Computed values

Compound & Space group & Method & Computed band gap by G0W0 [eV] \\
\hline
TlTc$_2$O$_8$ & P$\bar{1}$, no. 2 & G0W0@r2SCAN & 3.83 \\
Na$_2$InGaGe$_4$N$_8$ & P$\bar{4}$, no. 81 & G0W0@r2SCAN & 2.97 \\